{"compound": "Ba2ScAgO4", "space_group": "P4/mmm, #123", "system": "Ca dopant on a Sc site, 1 of 4 replaced", "method": "SevenNet-0+D3(BJ) (machine-learned potential)", "substitutional energy [eV]": 4.0}
{"compound": "Cu6ZnGa", "space_group": "P-6m2", "system": "Au substituting for Cu (site 1 of 2), 1 in 18", "method": "r2SCAN+SOC", "DOS within ~0.4 eV of EF [states/eV per atom]": 0.281}
{"compound": "Nb4Ga2BC", "space_group": "P-31m, #162", "method": "optB86b-vdW", "remark": "doubtful: it includes the strain energy of another functional's geometry", "ΔH_mix relative to Nb2GaC (P63/mmc) and Nb2GaB (P63/mmc) [meV atom⁻¹]": -15.91}
{"compound": "(101) Nb4GaGe surface", "space_group": "P4/mcc, #124", "system": "film 4.0 angstroms in thickness", "method": "GGA-PBEsol", "surface energy γ [J/m^2]": 2.2}
{"compound": "MAX-phase Ti2GaC", "system": "Sn dopant on a Ga site, 1 of 8 replaced", "method": "HSE12s", "DOS within ~0.4 eV of EF [states/eV per atom]": 0.258}
{"compound": "Ti3TaRu2", "space_group": "P4/mmm", "system": "Nb substituting for Ta, 1 in 4", "method": "OFR2", "DOS within ~0.4 eV of EF [states/eV per atom]": 0.650}
{"compound": "NiAs-type SnCu", "system": "Si dopant on a Sn site, 1 of 16 replaced", "method": "r²SCAN", "a-axis lattice constant [Å]": 4.109, "lattice parameter c [Å]": 5.002, "average of the 6 shortest interatomic distances from the doping site [Å]": 2.533, "relative variation of the volume per atom [%]": -1.579}
{"compound": "LiSb3O8", "space_group": "P21/c", "method": "GW (G0W0 from PBEsol)", "calculated largest spacing between adjacent energy levels near the Fermi level [eV]": 2.994, "calculated HOMO-LUMO energy gap ΔEHL [eV]": 2.994}
{"compound": "celestine (SrSO4)", "space_group": "Pnma, #62", "system": "(001) face, film 10.3 angstroms in thickness", "method": "HSEsol", "CBM depth below vacuum [eV]": 1.4}
{"compound": "(10-10) Zr3Rh2AuAl3 surface", "space_group": "P-62m, #189", "system": "film 18.8 angstroms in thickness", "method": "GGA-PBEsol", "E_vac − EF [eV]": 4.0}
{"compound": "Nb4WMo5", "space_group": "P4/mmm, #123", "method": "HSE", "calculated band-gap energy [eV]": 0.0}
{"compound": "(100) YPt3As surface", "space_group": "I4mm, #107", "system": "film 8.0 angstroms in thickness", "method": "r2SCAN+SOC", "E_vac − EF [eV]": 4.0}